Calculated properties

Compound	Space group	Method	Result
monoclinic Y₂Pd₃Ag₄	C2/m	DFT-r2SCAN	plasma frequency 4.35 eV; root-mean-square Fermi velocity 5.77 ×10⁵ m/s; bulk resistivity × electron mean free path 15.9 ×10⁻¹⁶ Ω m²; min. plasma freq. 4.05 eV; maximum plasma energy ħω_p 4.54 eV; product of resistivity and electron mean free path along the most favourable axis 14.9 ×10⁻¹⁶ Ω m²
Fr2NaHgF6	Fm-3m	DFT-r2SCAN	plasma frequency 0.68 eV; root-mean-square Fermi velocity 0.65 ×10⁵ m/s; bulk resistivity × electron mean free path 79.3 ×10⁻¹⁶ Ω m²; current spin polarization -100 %
monoclinic LiZn₃F₈	Cm	DFT-r2SCAN	plasma frequency 1.18 eV; root-mean-square Fermi velocity 1.69 ×10⁵ m/s; bulk resistivity × electron mean free path 67.7 ×10⁻¹⁶ Ω m²; min. plasma freq. 0.33 eV; maximum plasma energy ħω_p 1.92 eV; product of resistivity and electron mean free path along the most favourable axis 26.2 ×10⁻¹⁶ Ω m²
orthorhombic Zr₃ZnC	Cmcm	DFT-r2SCAN	plasma frequency 3.10 eV; root-mean-square Fermi velocity 3.23 ×10⁵ m/s; bulk resistivity × electron mean free path 18.1 ×10⁻¹⁶ Ω m²; min. plasma freq. 2.13 eV; maximum plasma energy ħω_p 4.36 eV; product of resistivity and electron mean free path along the most favourable axis 10.4 ×10⁻¹⁶ Ω m²
tetragonal Hf₄TiRu₅	P4/mmm	DFT-r2SCAN	plasma frequency 4.04 eV; root-mean-square Fermi velocity 7.37 ×10⁵ m/s; bulk resistivity × electron mean free path 22.8 ×10⁻¹⁶ Ω m²; min. plasma freq. 3.80 eV; maximum plasma energy ħω_p 4.16 eV; product of resistivity and electron mean free path along the most favourable axis 21.6 ×10⁻¹⁶ Ω m²
tetragonal Zr₂MnIr	P4/mmm	DFT-r2SCAN	plasma frequency 5.28 eV; root-mean-square Fermi velocity 4.84 ×10⁵ m/s; bulk resistivity × electron mean free path 9.03 ×10⁻¹⁶ Ω m²; min. plasma freq. 5.19 eV; maximum plasma energy ħω_p 5.45 eV; product of resistivity and electron mean free path along the most favourable axis 8.43 ×10⁻¹⁶ Ω m²
orthorhombic TiV₂Sb	Ama2	DFT-r2SCAN	plasma frequency 2.13 eV; root-mean-square Fermi velocity 1.63 ×10⁵ m/s; bulk resistivity × electron mean free path 19.0 ×10⁻¹⁶ Ω m²; min. plasma freq. 2.02 eV; maximum plasma energy ħω_p 2.22 eV; product of resistivity and electron mean free path along the most favourable axis 17.2 ×10⁻¹⁶ Ω m²
θ-CuAl2	I4/mcm	DFT-r2SCAN	plasma frequency 8.58 eV; root-mean-square Fermi velocity 11.3 ×10⁵ m/s; bulk resistivity × electron mean free path 7.94 ×10⁻¹⁶ Ω m²; min. plasma freq. 8.38 eV; maximum plasma energy ħω_p 8.98 eV; product of resistivity and electron mean free path along the most favourable axis 7.03 ×10⁻¹⁶ Ω m²
tetragonal Hf₅MnSn₂	I4/mcm	DFT-r2SCAN	plasma frequency 2.82 eV; root-mean-square Fermi velocity 3.33 ×10⁵ m/s; bulk resistivity × electron mean free path 23.4 ×10⁻¹⁶ Ω m²; min. plasma freq. 1.89 eV; maximum plasma energy ħω_p 4.09 eV; product of resistivity and electron mean free path along the most favourable axis 12.0 ×10⁻¹⁶ Ω m²
tetragonal Sr₂Mg₃AgSn₄	P-4m2	DFT-r2SCAN	plasma frequency 4.04 eV; root-mean-square Fermi velocity 7.81 ×10⁵ m/s; bulk resistivity × electron mean free path 26.6 ×10⁻¹⁶ Ω m²; min. plasma freq. 1.49 eV; maximum plasma energy ħω_p 4.84 eV; product of resistivity and electron mean free path along the most favourable axis 19.0 ×10⁻¹⁶ Ω m²
hexagonal Sc₂MnRu₃	P6₃/mmc	DFT-r2SCAN	plasma frequency 2.75 eV; root-mean-square Fermi velocity 2.25 ×10⁵ m/s; bulk resistivity × electron mean free path 15.9 ×10⁻¹⁶ Ω m²; min. plasma freq. 2.59 eV; maximum plasma energy ħω_p 2.83 eV; product of resistivity and electron mean free path along the most favourable axis 15.6 ×10⁻¹⁶ Ω m²
orthorhombic Sr₂Zn₃In₅	Ibam	DFT-r2SCAN	plasma frequency 5.01 eV; root-mean-square Fermi velocity 8.58 ×10⁵ m/s; bulk resistivity × electron mean free path 17.6 ×10⁻¹⁶ Ω m²; min. plasma freq. 4.79 eV; maximum plasma energy ħω_p 5.16 eV; product of resistivity and electron mean free path along the most favourable axis 17.2 ×10⁻¹⁶ Ω m²